First-principles data

* SbTe2 in P21/m: r2SCAN+D4 mean surface energy of the equilibrium shape 0.21 J/m², share of the equilibrium shape on its main form of face 33 %, flatness of the equilibrium shape 1.57, elongation of the equilibrium shape 1.13, sphericity of the equilibrium shape 0.88, formation energy of a 5 nm particle 0.011 eV per atom
* BaNaSn in No. 62: r2SCAN+rVV10 (remark: with most of the surface rearranged) mean surface energy of the equilibrium shape 0.44 J/m², share of the equilibrium shape on its main form of face 25 %, flatness of the equilibrium shape 1.155, elongation of the equilibrium shape 1.02, sphericity of the equilibrium shape 0.93, formation energy of a 5 nm particle -0.361 eV per atom
* Ba₂PtSn₆ in No. 38: r2SCAN+rVV10 (remark: with most of the surface rearranged) mean surface energy of the equilibrium shape 0.68 J/m², share of the equilibrium shape on its main form of face 21 %, flatness of the equilibrium shape 1.083, elongation of the equilibrium shape 1, sphericity of the equilibrium shape 0.95, formation energy of a 5 nm particle -0.395 eV per atom
* Hf5IrAl2 in I4/mcm: r²SCAN mean surface energy of the equilibrium shape 1.907 J/m², share of the equilibrium shape on its main form of face 27 %, flatness of the equilibrium shape 1, elongation of the equilibrium shape 1.01, sphericity of the equilibrium shape 0.98, formation energy of a 5 nm particle -0.164 eV per atom
* N₃TiY₂ in No. 71: PBEsol mean surface energy of the equilibrium shape 1.06 J/m², flatness of the equilibrium shape 1.007, elongation of the equilibrium shape 1.04, sphericity of the equilibrium shape 0.82, formation energy of a 5 nm particle -1.615 eV per atom
* As₂La₂Y in No. 166: r²SCAN mean surface energy of the equilibrium shape 0.67 J/m², share of the equilibrium shape on its main form of face 45 %, flatness of the equilibrium shape 1.38, elongation of the equilibrium shape 1, formation energy of a 5 nm particle -1.222 eV per atom
* CoNb₄Si in No. 124: PBEsol mean surface energy of the equilibrium shape 2.696 J/m², flatness of the equilibrium shape 1.02, elongation of the equilibrium shape 1, sphericity of the equilibrium shape 0.97, formation energy of a 5 nm particle -0.068 eV per atom
* Hg₃Li₃Sn in No. 160: r2SCAN+rVV10 mean surface energy of the equilibrium shape 0.63 J/m², share of the equilibrium shape on its main form of face 30 %, flatness of the equilibrium shape 1, elongation of the equilibrium shape 1.01, sphericity of the equilibrium shape 0.96, formation energy of a 5 nm particle -0.212 eV per atom
* NbO₆Ti₂ in No. 136: r²SCAN mean surface energy of the equilibrium shape 0.84 J/m², share of the equilibrium shape on its main form of face 67 %, flatness of the equilibrium shape 1, elongation of the equilibrium shape 1.77, sphericity of the equilibrium shape 0.85, formation energy of a 5 nm particle -3.059 eV per atom
* C₂GaTi₃ MAX phase: PBEsol mean surface energy of the equilibrium shape 2.35 J/m², share of the equilibrium shape on its main form of face 40 %, flatness of the equilibrium shape 1, elongation of the equilibrium shape 1.05, sphericity of the equilibrium shape 0.91, formation energy of a 5 nm particle -0.644 eV per atom
* NbSi in No. 62: r²SCAN mean surface energy of the equilibrium shape 1.535 J/m², share of the equilibrium shape on its main form of face 44 %, flatness of the equilibrium shape 1.09, elongation of the equilibrium shape 1.26, sphericity of the equilibrium shape 0.90, formation energy of a 5 nm particle -0.394 eV per atom
* HoAuIn in P-62m: PBEsol mean surface energy of the equilibrium shape 1.25 J/m², flatness of the equilibrium shape 1.141, elongation of the equilibrium shape 1, sphericity of the equilibrium shape 0.96, formation energy of a 5 nm particle -0.588 eV per atom